Calculated properties

1. α-Zn3P2, zinc-site molybdenum (MoZn) (site 3 of 3), 1 in 24: hybrid DFT (HSE06) (remark: doubtful: it includes the strain energy of another functional's geometry) substitution energy E_sub 2.48 eV
2. Zr2VPdN (P4/mmm), nitrogen-site carbon (C_N), 1 in 6: PET-OMat-S (machine-learned potential) substitution energy E_sub 2.06 eV
3. PtNi3CuAl3 (P4mm), platinum-site rhodium (RhPt), 1 in 4: TM (remark: doubtful: it includes the strain energy of another functional's geometry) substitution energy E_sub 0.08 eV
4. MgGaAlO4 (C2/m), Cd substituting for Ga, 1 in 6: DFT (r2SCAN) substitution energy E_sub 4.65 eV